ThCo3B2 (P6/mmm, no. 191), nonmagnetic calculation by DFT-r2SCAN -> density 10.54 g/cm³, cohesive energy 5.78 eV/atom, states at Fermi level 0.323 per eV per atom
W2Mo3Si3 (Ibam, no. 72), (321) slab by DFT-r2SCAN -> work function 4.41 eV
MnCd (Pm-3m, no. 221) by DFT-r2SCAN -> calculated band gap 0.00 eV
Li2SiO3 (Cmc21) by PBE0 -> electronic permittivity 2.51, lowest optical vibration at Γ 210 cm⁻¹, highest vibration at Γ, with the longitudinal shift 1153 cm⁻¹
Sr2ScGaO5 (Ima2) by DFT-HSE06 -> magnetic moment 0.00 μB/atom
P2Se5 (P2_1/c, no. 14), (021) slab by r2SCAN+rVV10 -> surface energy 0.17 J/m2
AgInSeS (I2_12_12_1, no. 24) by DFT-r2SCAN -> magnetic moment 0.00 μB/atom
MnFeAl (P63/mmc) by DFT-r2SCAN -> shear modulus 90 GPa, Young's modulus 221 GPa
Cu2FeO4 (Imma, no. 74) by Boltzmann equation in r2SCAN+U (remark: without scattering by spins) -> ratio of the best direction's lattice thermal conductivity to the worst's at 300 K by the Boltzmann equation in r2SCAN+U 1.18, lattice thermal conductivity in its worst direction at 300 K by the Boltzmann equation in r2SCAN+U 5.27 W/(m K), mean lattice thermal conductivity in r2SCAN+U at 300 K 5.60 W/(m K)
CaGaON (Pca21) by DFT-HSE06 -> magnetic moment 0.00 μB/atom
AgCu2SbS4 (I-42m, no. 121) by DFT-HSE06 -> calculated band gap 0.53 eV
ordered CdSe0.5S0.5 (P3m1, no. 156) by PBEsol, with HSE06's band energies -> weighted electron mobility, the mobility times the density-of-states mass to the power 3/2 32 cm²/(V s), weighted hole mobility, the mobility times the density-of-states mass to the power 3/2 31 cm²/(V s), hole mobility in the basal plane, where the crystal is tetragonal, trigonal or hexagonal 67 cm²/(V s), electron mobility along c, where the crystal is tetragonal, trigonal or hexagonal 570 cm²/(V s), ambipolar mobility 94 cm²/(V s)
ZnBeTe2 (I-42d, no. 122) by r2SCAN with independent particles and HSE06's gap -> spread of the onset of absorption between polarisations 0.06 eV, electronic permittivity by independent particles 7.25, limiting solar efficiency of a film 500 nm thick 1.0 %, absorption coefficient at 589 nm 0.00 per μm
YPdAg (Cmcm) by r2SCAN+rVV10 -> magnetic moment 0.00 μB/atom
Ag3Al4 (R-3m) by DFT (LDA) -> formation energy -0.08 eV/atom
Ce3Pt8Au (R3m, no. 160) by DFT-r2SCAN (remark: the magnetic order is undecided) -> largest atomic moment 0.97 μB, magnetisation 0.14 T, size of the spin polarisation at Fermi level 42 %
TaNb4Sb2 (I4/mmm, no. 139), start: r²SCAN by G0W0@r2SCAN -> lifetime of electrons at 2 eV by G0W0 9.4 fs, inelastic mean free path of electrons at 2 eV by G0W0 3.3 nm, lifetime of holes at 2 eV by G0W0 4.1 fs, inelastic mean free path of holes at 2 eV by G0W0 1.0 nm, inelastic mean free path of electrons at 5 eV by G0W0 0.82 nm
zinc-blende CdSe (F-43m, no. 216) by PBEsol, with HSE06's band energies -> acoustic phonons' share of the holes' resistance, to the nearest 5% 10 %, momentum relaxation time of holes 26 fs, hole mobility from full matrix elements, along the best axis 64 cm²/(V s), size of the Seebeck coefficient with 10¹⁸ holes per cm³, by that model 480 μV/K, holes' density-of-states mass on HSE06's bands 1.05 mₑ, weighted hole mobility 69 cm²/(V s)
CdIn4P4S (R3m, no. 160) by DFT-HSE06 -> calculated least direct gap 1.25 eV
tetragonal CaTiO3 by DFT-HSE06 -> magnetic moment 0.00 μB/atom
Sr2Si5N8 (Cc, no. 9) by r2SCAN+rVV10 -> bulk modulus 176 GPa
FePSe (P21/c) by DFT-r2SCAN -> bulk modulus 150 GPa
MgCdGe2As4 (I-4, no. 82) by r2SCAN+rVV10 -> calculated band gap 0.78 eV
Pb2TeBr2 (C2/m, no. 12) by HSEsol -> calculated least direct gap 2.17 eV, calculated band gap with spin-orbit coupling 1.39 eV, density 6.38 g/cm³, energy above competing phases 77 meV/atom